Simulation summary

CH2CH* dissociation to CH2C* + H* at the (10-11) surface of ruthenium by optB88-vdW//rev-vdW-DF2 (remark: not checked against measurements) => reaction energy (each species adsorbed separately) -0.56 eV
conversion of adsorbed CHCHO and adsorbed oxygen into adsorbed CHCO and adsorbed OH on Mo(111) by RPBE//rev-vdW-DF2 (remark: not checked against measurements) => reaction energy (each species adsorbed separately) 0.19 eV